Calculated properties

Calculations on Al2Fe [Fmmm] with HISS yield a mean density of states in a window of roughly ±0.4 eV centred on EF of 0.189 states/eV per atom and a maximum site-projected spin moment of 2.646 μB.
Calculations on La3SbBiAs [C2/c] (external pressure of 0.5 GPa) with GAM yield a mean density of states in a window of roughly ±0.4 eV centred on EF of 0.361 states/eV per atom.
Calculations on Ti4S5Te3 [P3m1] (fixed Sn4S5Te3 cell) with r2SCAN+D3(BJ) yield a mean density of states in a window of roughly ±0.4 eV centred on EF of 0.589 states/eV per atom.
Calculations on Ba2Br5 [Ibam] (-1.5% biaxial strain parallel to (001)) with HSE12s (remark: doubtful) yield a mean density of states in a window of roughly ±0.4 eV centred on EF of 0.178 states/eV per atom.
Calculations on Ti4C [Pm-3m] with LAK yield a mean density of states in a window of roughly ±0.4 eV centred on EF of 1.363 states/eV per atom.
With HSE06, we obtain for HfZr2N3 [P-6m2] a mean density of states in a window of roughly ±0.4 eV centred on EF of 0.197 states/eV per atom.
With TPSS, we obtain for Co2VZr3 [Fmm2] a mean density of states in a window of roughly ±0.4 eV centred on EF of 1.295 states/eV per atom.
Calculations on Ba3Ti2Se6 [I4/mmm] (on the lattice of Ba3Ti2S6) with HSE06 yield a mean density of states in a window of roughly ±0.4 eV centred on EF of 0.479 states/eV per atom.
Calculations on Sn3VS5Se3 [Pm] with rVV10+SOC yield a mean density of states in a window of roughly ±0.4 eV centred on EF of 0.317 states/eV per atom, a maximum site-projected spin moment of 0.692 μB and a highest atom-resolved orbital moment mL in absolute value of 0.012 μB.
With AM05, we obtain for Ca4Au4As3P [Fmm2] a mean density of states in a window of roughly ±0.4 eV centred on EF of 0.259 states/eV per atom and an E_mix (ref. CaAuAs and CaAuP, both P-6m2) of -0.301 meV atom⁻¹.
With r2SCAN+rVV10, we obtain for CoFeNb10 [I4/mmm] a mean density of states in a window of roughly ±0.4 eV centred on EF of 1.007 states/eV per atom, a spin polarisation near the Fermi level of 10.94 %, a maximum site-projected spin moment of 2.075 μB and an E_mix (ref. Nb5Fe and Nb5Co, both P4/mmm) of -22.20 meV atom⁻¹.
With HSE06, we obtain for ScFe2CrN [P4/mmm] (fixed MoFe2ScN cell) a mean density of states in a window of roughly ±0.4 eV centred on EF of 0.352 states/eV per atom, a spin polarisation near the Fermi level of -23.11 % and a maximum site-projected spin moment of 3.004 μB.
With AM05, we obtain for Ta3Nb3C4 [Amm2] a mean density of states in a window of roughly ±0.4 eV centred on EF of 0.421 states/eV per atom and an E_mix (ref. Nb3C2 and Ta3C2, both P4/mbm) of -1.963 meV atom⁻¹.
With WC, we obtain for TaNb3B3C [Cm] a mean density of states in a window of roughly ±0.4 eV centred on EF of 0.331 states/eV per atom.
With HSE06, we obtain for L10-ordered MnIr (sheared by +1.8% between the [110] and [001] axes) a mean density of states in a window of roughly ±0.4 eV centred on EF of 0.783 states/eV per atom, a maximum site-projected spin moment of 4.188 μB, an E(ε) − E(0) of 1.679 meV atom⁻¹ and a σ_shear of 2.065 GPa.
Calculations on Au5V [P2/m] (+1.5% equibiaxial strain in (001), other strain components zero) with r2SCAN yield a mean density of states in a window of roughly ±0.4 eV centred on EF of 0.472 states/eV per atom, a maximum zone-centre vibrational frequency of the computational cell of 176.1 1/cm, a maximum site-projected spin moment of 2.701 μB, an E(ε) − E(0) of 6.851 meV atom⁻¹ and a ⟨σ∥⟩ (tension positive) of 4.134 GPa.
With r2SCAN+SOC, we obtain for Nb4Ni4SiGe3 [I4mm] a mean density of states in a window of roughly ±0.4 eV centred on EF of 0.693 states/eV per atom.
With rev-vdW-DF2, we obtain for TiSn3Se8 [P2/m] (+3.6% uniaxial strain along [100]) a mean density of states in a window of roughly ±0.4 eV centred on EF of 0.350 states/eV per atom, an E(ε) − E(0) of 8.103 meV atom⁻¹ and a uniaxial normal stress (compression negative) of 2.738 GPa.
With BEEF-vdW, we obtain for ZrHf2Te5Se [Cm] a mean density of states in a window of roughly ±0.4 eV centred on EF of 0.266 states/eV per atom.
Calculations on PdV2 [C2/m] with SG4 yield a mean density of states in a window of roughly ±0.4 eV centred on EF of 1.034 states/eV per atom.
Calculations on Nb5Rh [P2/m] with HISS yield a mean density of states in a window of roughly ±0.4 eV centred on EF of 0.627 states/eV per atom.
With HISS, we obtain for GaAl2Zn9 [P-1] a mean density of states in a window of roughly ±0.4 eV centred on EF of 0.236 states/eV per atom and an E_mix (ref. Zn3Al and Zn3Ga, both C2/m) of 0.848 meV atom⁻¹.
With r2SCAN+D3(BJ), we obtain for Sn2Ti3S5Se5 [P3m1] (external pressure of 6 GPa) a mean density of states in a window of roughly ±0.4 eV centred on EF of 0.227 states/eV per atom.
With HSE06, we obtain for AgCu2Au3 [C2/m] a mean density of states in a window of roughly ±0.4 eV centred on EF of 0.219 states/eV per atom.